{"compound": "MnRh", "space_group": "Pm-3m", "system": "+2% biaxial strain in the (001) plane, other dimensions held", "method": "revPBE", "magnetic moment [μ_B/atom]": 2.07}
{"compound": "Li2MnF6", "space_group": "P42/mnm", "system": "-2.4% biaxial strain in the (001) plane", "method": "RPBE", "magnetic moment [μ_B/atom]": 0.33}
{"compound": "MnMg2S3", "space_group": "I-4m2", "method": "DFT-HSE06", "magnetic moment [μ_B/atom]": 0.00}
{"compound": "Fe5Pd", "space_group": "P-3m1", "system": "on the lattice of Fe5Ni", "method": "DFT-PBEsol", "magnetic moment [μ_B/atom]": 2.19}
{"compound": "Ni", "space_group": "I4/mmm", "method": "DFT-PBEsol", "magnetic moment [μ_B/atom]": 0.57, "measured": "Ni (fcc, Fm-3m): saturation moment per atom = 0.604 μB (0 K)"}
{"compound": "FeNb2O7Pb", "space_group": "Cmc21", "method": "DFT-r2SCAN", "magnetic moment [μ_B/atom]": 0.36}
{"compound": "Ti2CrC2N", "space_group": "I4mm", "method": "WC", "magnetic moment [μ_B/atom]": 0.26}
{"compound": "Ru3IrCo3", "space_group": "P3m1", "system": "-1% uniaxial strain along [0001]", "method": "DFT-PBE", "magnetic moment [μ_B/atom]": 0.63}
{"compound": "HfO4V", "space_group": "P21/c", "system": "+0.8% uniaxial strain along [010]", "method": "DFT-PBEsol", "magnetic moment [μ_B/atom]": 0.17}
{"compound": "AlCo", "space_group": "P-6m2", "method": "DFT-PBEsol", "magnetic moment [μ_B/atom]": 0.31}
{"compound": "Cr3PbP", "space_group": "P-421m", "system": "on the lattice of Cr3SnP", "method": "DFT-PBEsol", "remark": "doubtful", "magnetic moment [μ_B/atom]": 0.19}
{"compound": "Ni3Fe", "space_group": "P2/m", "method": "DFT-PBEsol", "magnetic moment [μ_B/atom]": 1.11, "measured": "Ni3Fe (Cu3Au type, Pm-3m): saturation moment per atom = 1.2 μB (ordered, approximate)"}
{"compound": "AlTb3", "space_group": "Pm-3m", "system": "-1% uniaxial strain along [111]", "method": "DFT-PBE", "magnetic moment [μ_B/atom]": 4.46}
{"compound": "CoMnNi5Pt", "space_group": "Pmmm", "method": "DFT-r2SCAN", "magnetic moment [μ_B/atom]": 1.19}
{"compound": "LaMnZn2", "space_group": "P4/mmm", "system": "-1.5% biaxial strain in the (001) plane", "method": "DFT-r2SCAN", "magnetic moment [μ_B/atom]": 0.90}
{"compound": "CoW7", "space_group": "C2/m", "system": "on the lattice of W7Mo", "method": "r²SCAN+rVV10", "magnetic moment [μ_B/atom]": 0.28}
{"compound": "MnNbP2", "space_group": "P-3m1", "system": "at 1.5 GPa", "method": "WC", "magnetic moment [μ_B/atom]": 0.50}
{"compound": "rutile MoO2", "space_group": "P42/mnm", "system": "at 5 GPa, started as P-421m", "method": "DFT-PBE", "magnetic moment [μ_B/atom]": 0.66}
{"compound": "F4FeLi", "space_group": "I41/amd", "system": "at 7.5 GPa", "method": "DFT-PBEsol", "remark": "not the ground state", "magnetic moment [μ_B/atom]": 0.83}
{"compound": "CrTa", "space_group": "Cmmm", "system": "on the lattice of GaTa", "method": "DFT-PBE", "magnetic moment [μ_B/atom]": 0.00}
{"compound": "Ag2TlVO4", "space_group": "Pmn21", "method": "DFT-r2SCAN", "magnetic moment [μ_B/atom]": 0.00}
{"compound": "AgKMnO2", "space_group": "Ama2", "method": "PBE+U", "magnetic moment [μ_B/atom]": 0.00}
{"compound": "Co2Fe3Pd2", "space_group": "R3m", "system": "-3.6% uniaxial strain along [0001], other dimensions held", "method": "DFT (LDA)", "magnetic moment [μ_B/atom]": 1.33}
{"compound": "MgCoO2", "space_group": "Pmn21", "system": "+2% biaxial strain in the (010) plane", "method": "DFT-PBEsol", "magnetic moment [μ_B/atom]": 0.75}